Q: What does r²SCAN give for the (100) surface of Au4 Ba1 Sr1 (Immm) (7.1 Å thick layer)?
A: The average nearest-neighbor distance ⟨dNN⟩ is 2.935 Å, the height difference between the highest and lowest nuclei in the film is 4.747 Å and the minimum nearest-neighbour distance is 2.736 Å.

Q: What does optB88-vdW give for the (110) surface of C1 Hf4 N1 (I4₁md) (8.0 Å thick layer)?
A: The mean density of states in a window of roughly ±0.2 eV centred on EF is 0.729 states/eV per atom.

Q: What does r²SCAN give for Ni1 Pt1 Ru1 Ta1 (Pmmm)?
A: The mean density of states in a window of roughly ±0.4 eV centred on EF is 0.647 states/eV per atom.

Q: What does GGA-PBEsol give for Ga1 In3 P2 Sb2 (R3m)?
A: The mean density of states in a window of roughly ±0.4 eV centred on EF is 0.051 states/eV per atom.

Task: estimate the r²SCAN+SOC result for the (110) surface of MgGa2 (I4/mmm) (6.4 Å film).
Answer: γ_surf 0.56 J/m²

Task: estimate the r²SCAN+rVV10 result for the (010) surface of Fe1 Pd1 Sb4 (P2₁/c) (12.7 Å thick layer).
Answer: E_vac − EF 4.38 eV

Q: What does rVV10 give for Se7 Ta1 Te1 W3 (P3m1)?
A: The bulk modulus B is 46 GPa.

Task: estimate the r²SCAN+rVV10 result for the (110) surface of Au3 Cu1 Hf2 (P4mm) (9.8 Å thick layer).
Answer: E_vac − EF 4.54 eV

Q: What does r²SCAN give for Al4 As4 B1 P1 (Cm)?
A: The atomic volume is 20.6 Å3/atom.

Q: What does MS-PBEl give for a neutral vacant Ga site (site 3 of 4) in Al2 As7 Ga4 In1 (R3m) (42-site supercell) (remark: doubtful)?
A: The total spin moment per cell is 0.250 μB and the maximum atom-resolved spin moment is 0.044 μB.

Task: estimate the GGA-PBEsol result for a neutral vacant Hf site (site 1 of 2) in Hf4 Mg1 S8 (C2/m) (26-site supercell).
Answer: mean density of states in a window of roughly ±0.4 eV centred on EF 0.043 states/eV per atom

Task: estimate the PET-OMAD-S (machine-learned potential) result for neutral interstitial H in Au1 Zn1 (P2₁3) (32-atom simulation cell, Zn-rich chemical potentials).
Answer: ΔEf 0.84 eV